DFT results

| crystal | case | theory | nearest-neighbour Pb–As distance, charge state +1 [Å] | magnitude of the Pb displacement from its lattice site for defect charge +1 [Å] |
|---|---|---|---|---|
| luzonite Ga3AlAs4 | lead on the aluminum site (Pb_Al), chemically ordered alloy | DFT-HSE06 | 2.64 | 0.01 |